Calculated properties

Na3WO3F3 (R3) / r2SCAN / calculated minimum direct band gap 5.23 eV
MgCN2 (R-3m, rhombohedral) / DD-r²SCANH / calculated energy gap 6.6 eV
AuGaTe2 (I-42d, tetragonal) / r²SCAN+rVV10 / average volume per atom 30 Å^3/atom
Mn8Ir9Ga2 (P4mm, tetragonal) / r2SCAN / average volume per atom 14 Å^3/atom
NaRh2O3(OH) (P2_1/m, monoclinic) / r2SCAN / formation enthalpy -1.2 eV per atom
UAs2 (Pnma) / r2SCAN / mass per unit volume 9.69 g cm⁻³ / decomposition energy ΔE_d (compound minus competing phases) 40 meV/atom / cohesive energy 4.58 eV per atom / density of states at the Fermi energy 0.36 per eV per atom
K3W4O12 (P4/mmm, tetragonal) / r2SCAN / net magnetization 0.0 μB/atom
W2Pt6In2P (P4/mmm, tetragonal) / r2SCAN / bulk modulus B_0 211 GPa